{"compound": "dissociation of adsorbed CH3NCH2 into CH2NCH2* and H* on Si-terminated t-WSi2(112) (tetragonal)", "method": "harmonic transition-state theory on RPBE//rev-vdW-DF2", "log10 of the backward rate constant in s⁻¹ (300 °C, per site at unit coverages)": 3.3, "log10 of the reaction probability per collision from the gas (300 °C)": -2.5}
{"compound": "N on O's site with added F near the interface of amorphous Al2O3 on amorphous InGaZnO4", "system": "2.5 Å into the amorphous InGaZnO4 from interface 1", "method": "r²SCAN", "remark": "one site in one model; a metastable level in HSE06; the glass itself may hold the carrier; includes a wider rearrangement of the stack; the same calculation in HSE06 missed its lab check", "transition level above valence band of amorphous InGaZnO4 (+1/0) [eV]": 1.51}
{"compound": "production of SiCl3⁻ plus AlCl2 by dissociative attachment of a free electron to vapor-phase Al(SiCl3)Cl2", "method": "CCSD(T)//ωB97X-D3(BJ)", "remark": "not checked against measurements", "thermochemical threshold energy at 0 K [eV]": 0.14}
{"compound": "amorphous SiO2 surface with OH at an areal density of 4.1 nm⁻²", "system": "O atom (bonded to C and Al, and to Si of the surface) of intact adsorbed AlMe2(OiPr), surface concentration Γ = 0.69 nm⁻²", "method": "r2SCAN on r2SCAN+rVV10 geometries", "remark": "one small patch, and a learned potential made the glass; the surface is metastable, as it has a lower form; at best metastable, as a reacted form is lower", "Bader charge of O (ground state) [e]": -1.44, "Bader charge of O (with the core hole, counting its charge) [e]": -0.84, "adsorbate's gain of Bader electrons with the core hole (which overstates the charge transfer)": 0.14}
{"compound": "gas-phase dissociative ionization e⁻ + Ge(OH)(acac) → Ge(OH)⁺ + acac + 2 e⁻", "system": "acac: acetylacetonato", "method": "r2SCAN-D4//ωB97X-D3(BJ)", "remark": "not checked against measurements", "thermochemical threshold energy at 0 K [eV]": 11.02}
{"compound": "atomic nitrogen adsorbate on unpassivated InP(110)", "system": "at an adsorbate coverage of 0.68 per square nanometre", "method": "r2SCAN+rVV10", "remark": "a bond of the surface opens", "deformation energy of the surface [eV]": 1.42, "interaction energy of the deformed adsorbate and surface [eV]": -4.69, "nonlocal dispersion term of the adsorption energy [eV]": -0.06, "zero-point energy change on adsorption [eV]": 0.09, "highest harmonic wavenumber of the adsorbate [cm-1]": 933}
{"compound": "gaseous Si2F6", "system": "name: hexafluorodisilane", "method": "B2GP-PLYP-D3(BJ)//ωB97X-D3(BJ)", "remark": "not checked against measurements", "anion vertical detachment energy [eV]": 2.28}
{"compound": "reaction HCOOH* → HCO* + OH* on Ru(0001) precovered with 1.3 PhEt per nm²", "system": "1.59 nm² cell, PhEt: ethylbenzene", "method": "optB88-vdW//rev-vdW-DF2", "remark": "not checked against measurements; an adsorbed state may be short-lived", "reaction energy (each species adsorbed separately) [eV]": -0.67}
{"compound": "gas-phase dissociative electron attachment e⁻ + Ir(iPr-amd)(CO)2 → Ir(iPr-amd)(CO)⁻ + CO", "system": "iPr-amd: N,N'-diisopropylacetamidinato", "method": "r2SCAN-D4//ωB97X-D3(BJ)", "remark": "not checked against measurements", "thermochemical threshold energy at 0 K [eV]": 1.81}
{"compound": "isolated neutral Li–Ta atom pair", "system": "spin treatment: unrestricted, state: lowest found", "method": "scalar-relativistic r2SCAN", "expectation value of S² (0.4 Å apart)": 2.29, "expectation value of S² (0.45 Å apart)": 0.00, "expectation value of S² (0.5 Å apart)": 0.00, "expectation value of S² (0.6 Å apart)": 0.00, "expectation value of S² (0.7 Å apart)": 0.00, "expectation value of S² (0.8 Å apart)": 0.00}
{"compound": "CH4 adsorbed on Si-terminated C54-TiSi2(111)", "method": "detailed balance with unit sticking on r2SCAN+rVV10//rev-vdW-DF2", "remark": "the same calculation in rev-vdW-DF2 missed its lab check on binding energies", "log10 of the desorption rate constant in s⁻¹ (200 °C)": 11.3, "log10 of the desorption rate constant in s⁻¹ (300 °C)": 11.4, "log10 of the desorption rate constant in s⁻¹ (400 °C)": 11.4}
{"compound": "epitaxial Al0.25Ga0.75N constrained to the in-plane lattice of its GaN(0001) substrate", "system": "Ga atom (bonded to 4 N at 1.92 to 1.95 Å; 3.8 Å from the defect's centre; 4.2 Å into the GaN from the interface at the N face (000-1) of GaN) at interstitial H (charge -1; 5.5 Å into the GaN from the interface at the Ga face (0001) of GaN) in a stack", "method": "r2SCAN ΔSCF on HSE06 geometries", "remark": "atoms' shifts narrowly missed their lab check; one small model of the interface; the alloy is an ordered stand-in", "core-level Ga 2p binding-energy shift (relative to the mean line inside the GaN without the defect) [eV]": -0.46}
{"compound": "Al2Sc", "space_group": "Fd-3m", "system": "Sc vacancy", "method": "RPBE + dilute-defect thermodynamics", "remark": "not checked against measurements", "effective formation energy at low temperature (stoichiometric crystal) [eV]": 1.83}
{"compound": "amorphous In-Ga-Zn oxide (In:Ga:Zn = 1:1:4)", "system": "Ga atom (bonded to 4 O; 3.87 Å from the defect) at an O vacancy holding one H (charge +1; as H on metal; the missing O was bonded to 1 In and 2 Zn; nearest metals Zn at 1.8 Å, In at 2.0 Å, Zn at 3.0 Å, Zn at 3.1 Å and Ga at 3.1 Å)", "method": "r²SCAN", "remark": "not checked against measurements; a learned potential made the glass; without the cell's charged background, about 0.2 eV higher per unit of positive charge; with the core hole its sign may differ", "initial-state Ga 1s binding-energy shift (relative to its element's mean in the defect-free film) [eV]": 0.02, "initial-state Ga 1s binding-energy shift (relative to the same atom without the defect) [eV]": -0.11}
{"compound": "amorphous indium gallium zinc oxide with an atomic ratio of In:Ga:Zn = 3:1:2", "system": "O atom (bonded to 1 In, 1 Ga and 2 Zn at 1.87 to 2.17 Å), defect-free quenched configuration #1", "method": "LAK on r2SCAN geometries", "remark": "such values missed their lab check; a learned potential made the glass", "quadrupole coupling C_Q of ¹⁷O [MHz]": -2.98}
{"compound": "orthorhombic Si2N2O", "space_group": "Cmc21", "system": "substitutional fluorine impurity at the oxygen site paired with a vacant nitrogen site, charge -2, atom: N with 3 Si at 1.68 to 1.91 Å, 2.5 Å from the defect", "method": "HSE06 ΔSCF on r2SCAN geometries", "remark": "such values missed their lab check", "core-level N 1s binding-energy shift (relative to the perfect crystal) [eV]": -2.31}
{"compound": "tetragonal Mo2N", "space_group": "I41/amd", "system": "substitutional aluminum impurity at the molybdenum site", "method": "RPBE on r2SCAN geometries", "remark": "not checked against measurements; the host's order may not be its lowest; the perfect host can distort, which makes this less sure; the ideal crystal is unstable in this method; may not be converged with the cell's size", "solution energy (against bulk Al and bulk Mo) [eV]": -0.56}
{"compound": "(0001) LaF3 surface", "system": "ligand transfer F* + AlCl(CH3)2 → Cl* + AlF(CH3)2, which hands Cl to a top La atom (originally bonded to 9 F), 1.33 nm² supercell", "method": "HSE06-D3(BJ)//r2SCAN+rVV10", "remark": "r2SCAN+rVV10 missed its lab check on barriers; a higher saddle may lie on the way; a lower path may exist; the saddle may be that of another motion", "activation barrier (from the adsorbed state) [eV]": 0.57, "transition-state energy (relative to the separated reactants) [eV]": -1.43, "reverse barrier (from the adsorbed products) [eV]": 1.16, "overall barrier (largest rise from any state to a later one, desorption included) [eV]": 2.15}
{"compound": "4H-SiC", "space_group": "P63mc", "system": "B on C's site, 4H polytype, quasi-cubic (k) C site, charge -1, no free-carrier scattering, 1e20 defects/cm³, averaged over directions", "method": "PBEsol (partly with r2SCAN force constants) + T-matrix and Boltzmann transport", "remark": "the same calculation in r2SCAN missed its lab check on dopants that give free carriers; the defect's scattering is probably a little low; the change in the bonds probably reaches beyond the atoms calculated", "reduction of the lattice thermal conductivity at 300 K [%]": 8.7, "added thermal resistivity at 300 K [m K/kW]": 0.23}
{"compound": "clean Si(001)-2×1, with its top two layers of Ge", "system": "reaction SiH2Cl2(g) → SiHCl2* + H* (dissociative adsorption) at the two atoms of one dimer (bare Ge and bare Ge), 2.36 nm² cell", "method": "r2SCAN+rVV10", "length of the new Si-Ge bond in the product [Å]": 2.36, "length of the new H-Ge bond in the product [Å]": 1.54}
{"compound": "bare W(110) against amorphous Si3N4 having 4.3 NH2 and 4.3 NH sites per nm²", "system": "initial uptake of tetrakis(ethylmethylamido)hafnium after the inhibitor 3-hexyne (100 Pa; a full layer wherever it stays), at 10 Pa precursor", "method": "transition-state theory on rev-vdW-DF2//r2SCAN+rVV10 (no better than guessing on published processes)", "remark": "this method missed its lab check on sticking probabilities; first steps on ideal surfaces, not a film's selectivity; one patch of a glass that a learned potential made; the slab has a lower form; this approach missed its lab check on selectivity; uptake on W(110) is rough", "log10 of the uptake rate on W(110) over that on Si3N4 (150 °C)": -25.0, "log10 of the uptake rate on W(110) over that on Si3N4 (250 °C)": -20.6, "log10 of the uptake rate on W(110) over that on Si3N4 (350 °C)": -17.7}
{"compound": "oxygen vacancy (V_O) in the vicinity of the HfSiO4/Si(001) interface", "system": "defect 0.4 Å deep in amorphous HfSiO4 from its interface (no. 1) with the top surface of (001)-oriented Si, at a site with bonds to 1 Hf and 1 Si", "method": "HSE", "remark": "one site in one model; shallow levels aren't counted", "stable charge across the gap of Si [e]": 0.00}
{"compound": "Cu/Cu(1 ML)/Ta(110) with the overlayer pseudomorphic, single adatom", "method": "r2SCAN+rVV10", "remark": "this method missed its lab check on metal adatoms; the adatom is metastable, as it's lower once it enters or rearranges the surface; the adatom is partly embedded, or the surface buckles under it; the added element's arrangement is assumed", "adsorption energy from the free atom (negative if bound) [eV]": -4.052}
{"compound": "adsorbed H2O2 on clean Pnma NiSi(010), with b the shortest cell edge", "system": "coverage 0.89 per nm², reacted: split into 2 × OH (on Si), 1 O-O bond opened", "method": "RPBE", "remark": "not checked against measurements; the thin slab distorts; the surface is metastable, as it has a lower form; other products may be lower", "reactive adsorption energy from the gas (negative if exothermic) [eV]": -5.69}
{"compound": "5-atom aluminum cluster supported on hydroxylated α-Al2O3(0001) bearing 15.3 bridging OH per square nanometre", "system": "lowest-energy isomer identified, without surface reaction", "method": "GGA-PBEsol", "remark": "the same calculation in r2SCAN+rVV10 missed its lab check; rests on an intact structure that is metastable against reacting with the surface", "binding energy per atom against isolated adatoms (positive if bound) [eV]": 1.23, "energy per atom relative to the bulk metal [eV]": 1.27, "binding energy per atom against free atoms (positive if bound) [eV]": 2.54, "energy to split into adsorbed clusters of 3 and 2 atoms [eV]": 2.74}
{"compound": "gaseous SnCl3(OCH2CF3)", "method": "PBE0-D3(BJ)", "Sn-Cl distance (centre to ligand) [Å]": 2.286, "Sn-O distance (centre to ligand) [Å]": 1.948, "intrinsic atomic orbital charge on the central Sn [e]": 1.44, "Bader charge on the central Sn [e]": 2.18}
{"compound": "gaseous IrF2Cl", "system": "name: chlorodifluoroiridium", "method": "ωB97X-D3(BJ)", "Hirshfeld charge on the Ir atom [e]": 0.47, "Hirshfeld charge on each F atom [e]": -0.19, "Hirshfeld charge on the Cl atom [e]": -0.08, "Hirshfeld spin population on the Ir atom": 1.49, "Hirshfeld spin population on each F atom": 0.20, "Hirshfeld spin population on the Cl atom": 0.11}
{"compound": "gas-phase ion-pair formation e⁻ + HfCp2Cl2 → HfCpCl2⁺ + Cp⁻ + e⁻", "method": "ωB97M-V//ωB97X-D3(BJ)", "remark": "not checked against measurements", "thermochemical threshold energy at 0 K [eV]": 8.95}
{"compound": "monoclinic HfO2", "system": "substitutional copper impurity at the hafnium site, charge 0, spin 1/2, about C1 symmetry, nucleus: Hf with 7 O at 2.06 to 2.16 Å, 2.06 Å from the atom with the most spin", "method": "DD-PBE0 on HSE06 geometries", "remark": "hardly checked against measurements for such a metal; a lower, rearranged state exists; the isotropic part lacks core polarization", "isotropic ¹⁷⁷Hf hyperfine coupling a [MHz]": -23.4, "axial ¹⁷⁷Hf hyperfine coupling b (A∥ = a + 2b) [MHz]": 0.65}
{"compound": "Zr(OH)2⁻ formation by electron attachment to gas-phase ZrO(OH)2 with loss of a neutral oxygen atom", "method": "r2SCAN-D4//ωB97X-D3(BJ)", "remark": "not checked against measurements", "thermochemical threshold energy at 0 K [eV]": 7.09}
{"compound": "elementary step SiH2Cl* → SiHCl* + H* at the Co/Si-terminated (100) surface of CoSi", "method": "RPBE//rev-vdW-DF2", "remark": "not checked against measurements", "reaction energy (each species adsorbed separately) [eV]": 0.22}
{"compound": "aqueous cleavage of the Sn-O bond of Sn(CH3)(OH)2-OSn(OH)2CH3 (a cluster model of a tin-oxo resist) by HF with H3O⁺", "system": "1 M pre-complexed etchant, +3 explicit H2O, new metal-ligand bond forms first", "method": "ωB97M-V/SMD//B3LYP-D4", "remark": "this method missed its lab check; the change with temperature is unreliable; the metal has fewer neighbors than in many solids, so may react far more easily than its film; the metal may hold too few waters; ωB97M-V's barriers on metals are below measured ones; forms with a further bridge, which can be much lower, were left out", "Gibbs energy barrier at 80 °C (largest rise from the reactants or any minimum reached first) [kJ/mol]": 45.9, "log10 of the Eyring rate per bond in s⁻¹ (80 °C, 1 mol/L of preassociated etchant)": 6.1}